Simulation summary

formula & symmetry & case & method & remark & result \\
\hline
L21 InPd₂Y & - & crystal structure from r2SCAN & r2SCAN with spin–orbit coupling & the lattice has imaginary phonons at 295 K in one or more functionals & ballistic conductance per unit area across the (001) plane 0.667 ×10¹⁵ S/m²; ballistic conductance per unit area across the (110) plane 0.712 ×10¹⁵ S/m²; ballistic conductance per unit area across the (111) plane 0.751 ×10¹⁵ S/m² \\
D022 Ga₃Hf & No. 139 & - & r2SCAN meta-GGA & not checked against measurements & ballistic conductance per unit area across the (001) plane 0.463 ×10¹⁵ S/m²; ballistic conductance per unit area across the (100) plane 0.526 ×10¹⁵ S/m²; ballistic conductance per unit area across the (110) plane 0.480 ×10¹⁵ S/m²; ballistic conductance per unit area across the (101) plane 0.525 ×10¹⁵ S/m²; ballistic conductance per unit area across the (111) plane 0.484 ×10¹⁵ S/m²; orientation-averaged ballistic conductance per unit area 0.499 ×10¹⁵ S/m² \\
Li2Sb & P-62c & r2SCAN structure & r2SCAN with spin–orbit coupling & - & ballistic conductance per unit area across the (0001) plane 0.259 ×10¹⁵ S/m²; ballistic conductance per unit area across the (10-10) plane 0.0432 ×10¹⁵ S/m²; ballistic conductance per unit area across the (11-20) plane 0.0430 ×10¹⁵ S/m²; ballistic conductance per unit area across the (10-11) plane 0.192 ×10¹⁵ S/m² \\
PtSiSr & No. 198 & crystal structure from r2SCAN & DFT (PBEsol) & - & ballistic conductance per unit area across the (001) plane 0.175 ×10¹⁵ S/m²; ballistic conductance per unit area across the (110) plane 0.187 ×10¹⁵ S/m²; ballistic conductance per unit area across the (111) plane 0.194 ×10¹⁵ S/m² \\
LaAl2Ge2 & P-3m1 & r2SCAN structure & r2SCAN with spin–orbit coupling & - & ballistic conductance per unit area across the (0001) plane 0.177 ×10¹⁵ S/m²; ballistic conductance per unit area across the (10-10) plane 0.493 ×10¹⁵ S/m²; ballistic conductance per unit area across the (11-20) plane 0.495 ×10¹⁵ S/m²; ballistic conductance per unit area across the (10-11) plane 0.443 ×10¹⁵ S/m² \\
LiPt₇ & No. 225 & - & r2SCAN meta-GGA & not checked against measurements & ballistic conductance per unit area across the (001) plane 1.39 ×10¹⁵ S/m²; ballistic conductance per unit area across the (110) plane 1.39 ×10¹⁵ S/m²; ballistic conductance per unit area across the (111) plane 1.31 ×10¹⁵ S/m²; orientation-averaged ballistic conductance per unit area 1.39 ×10¹⁵ S/m² \\
LuZn3 & Pnma & r2SCAN structure, axes b < a < c & LAK & - & ballistic conductance per unit area across the (111) plane 0.510 ×10¹⁵ S/m² \\
KNa₂ & No. 194 & crystal structure from r2SCAN & r2SCAN meta-GGA & a lower, magnetic state may exist & ballistic conductance per unit area across the (0001) plane 0.314 ×10¹⁵ S/m²; ballistic conductance per unit area across the (10-10) plane 0.314 ×10¹⁵ S/m²; ballistic conductance per unit area across the (11-20) plane 0.315 ×10¹⁵ S/m²; ballistic conductance per unit area across the (10-11) plane 0.330 ×10¹⁵ S/m² \\
LaMo₆S₈ & No. 148 & crystal structure from r2SCAN & r2SCAN meta-GGA & - & ballistic conductance per unit area across the (0001) plane 0.227 ×10¹⁵ S/m²; ballistic conductance per unit area across the (10-10) plane 0.109 ×10¹⁵ S/m²; ballistic conductance per unit area across the (11-20) plane 0.108 ×10¹⁵ S/m²; ballistic conductance per unit area across the (10-11) plane 0.154 ×10¹⁵ S/m² \\
C54 TiSi2 & Fddd & r2SCAN structure, axes a < b < c & r2SCAN meta-GGA & - & ballistic conductance per unit area across the (001) plane 0.535 ×10¹⁵ S/m²; ballistic conductance per unit area across the (100) plane 0.672 ×10¹⁵ S/m²; ballistic conductance per unit area across the (010) plane 0.593 ×10¹⁵ S/m²; ballistic conductance per unit area across the (110) plane 0.656 ×10¹⁵ S/m²; ballistic conductance per unit area across the (101) plane 0.644 ×10¹⁵ S/m²; ballistic conductance per unit area across the (011) plane 0.612 ×10¹⁵ S/m² \\
AuCu3-type YSn3 & Pm-3m & - & LAK & not checked against measurements & ballistic conductance per unit area across the (001) plane 0.859 ×10¹⁵ S/m²; ballistic conductance per unit area across the (110) plane 0.825 ×10¹⁵ S/m²; ballistic conductance per unit area across the (111) plane 0.817 ×10¹⁵ S/m²; orientation-averaged ballistic conductance per unit area 0.837 ×10¹⁵ S/m² \\
CuMg₄Y & No. 65 & DFT-r2SCAN optimised structure, c_0 < a_0 < b_0 & r2SCAN with spin–orbit coupling & - & ballistic conductance per unit area across the (001) plane 0.462 ×10¹⁵ S/m²; ballistic conductance per unit area across the (100) plane 0.301 ×10¹⁵ S/m²; ballistic conductance per unit area across the (010) plane 0.270 ×10¹⁵ S/m²; ballistic conductance per unit area across the (110) plane 0.296 ×10¹⁵ S/m²; ballistic conductance per unit area across the (101) plane 0.468 ×10¹⁵ S/m²; ballistic conductance per unit area across the (011) plane 0.462 ×10¹⁵ S/m² \\
CdZr & No. 129 & crystal structure from r2SCAN & r2SCAN meta-GGA & - & ballistic conductance per unit area across the (001) plane 0.364 ×10¹⁵ S/m²; ballistic conductance per unit area across the (100) plane 0.595 ×10¹⁵ S/m²; ballistic conductance per unit area across the (110) plane 0.632 ×10¹⁵ S/m²; ballistic conductance per unit area across the (101) plane 0.586 ×10¹⁵ S/m²; ballistic conductance per unit area across the (111) plane 0.629 ×10¹⁵ S/m² \\
AlNi₄Zr₅ & No. 83 & crystal structure from r2SCAN & r2SCAN with spin–orbit coupling & - & ballistic conductance per unit area across the (001) plane 0.463 ×10¹⁵ S/m²; ballistic conductance per unit area across the (100) plane 0.299 ×10¹⁵ S/m²; ballistic conductance per unit area across the (110) plane 0.304 ×10¹⁵ S/m²; ballistic conductance per unit area across the (101) plane 0.446 ×10¹⁵ S/m²; ballistic conductance per unit area across the (111) plane 0.431 ×10¹⁵ S/m² \\
C14 WBe2 & P63/mmc & r2SCAN structure & HSE06 hybrid DFT & - & ballistic conductance per unit area across the (0001) plane 0.449 ×10¹⁵ S/m²; ballistic conductance per unit area across the (10-10) plane 0.331 ×10¹⁵ S/m²; ballistic conductance per unit area across the (11-20) plane 0.336 ×10¹⁵ S/m²; ballistic conductance per unit area across the (10-11) plane 0.360 ×10¹⁵ S/m² \\
IrSn4 & Ccce & r2SCAN structure, axes c < a < b & r2SCAN with spin–orbit coupling & - & ballistic conductance per unit area across the (111) plane 0.371 ×10¹⁵ S/m² \\